crystal	case	method	remark	result
an O vacancy near the interface of amorphous Al2O3 on ZnO(11-20)	3.8 Å into the ZnO from interface 1, at a site bonded to 4 Zn	HSE06	one site in one model; a metastable level; this method missed its lab check	energy of the +2/+1 transition level relative to the valence-band edge of ZnO 2.05 eV; distance below the ZnO CBM of the Fermi level at which charge states +2 and +1 have equal formation energy 0.47 eV; (+2/+1) charge transition level above the VBM of amorphous Al₂O₃ 1.80 eV; conduction band minimum of amorphous Al₂O₃ minus the (+2/+1) charge transition level 3.63 eV; energy of the +1/0 transition level relative to the valence-band edge of ZnO 1.39 eV; distance below the ZnO CBM of the Fermi level at which charge states +1 and 0 have equal formation energy 1.14 eV
indium zinc oxide (amorphous, 1 In per 5 Zn)	O atom (bonded to 2 In and 2 Zn; 2.84 Å from the defect) at an O vacancy (charge 0; the missing O was bonded to 2 In and 2 Zn; nearest metals In at 1.2 Å, Zn at 2.0 Å, In at 2.5 Å, Zn at 2.7 Å and Zn at 3.6 Å)	r2SCAN	such values missed their lab check; a learned potential made the glass	¹⁷O C_Q -3.26 MHz; electric-field-gradient (EFG) asymmetry η 0.23
monoclinic HfO₂	Ti dopant on a Hf site neighboring N at an interstitial site, total magnetic moment 0 μB for q = +3 and 1 μB for q = +2, metastable configuration at q = +3	HSE06	such energies were too low in their lab check	vertical emission energy for recombination of a conduction band electron with the defect in charge state +3 3.00 eV
initially clean Mo(110) with 3.6 H atoms added per nm²	recoil ejection of MoH from the surface, MoH kicked as a unit along the outward surface normal, shared ligands included, bound by 10 Mo-Mo and 2 H-Mo bonds, Mo 1.07 Å below the topmost atom, 0.84 nm² supercell, T = 0 K, one 8.011 eV recoil trajectory	r²SCAN molecular dynamics	-	exit angle relative to the surface normal as the molybdenum breaks free 10 deg; kinetic energy of Mo parallel to the surface at the moment of escape 0.01 eV; kinetic energy of the substrate when Mo clears the surface 0.25 eV; max. displacement in the slab as the Mo gets clear 0.17 Å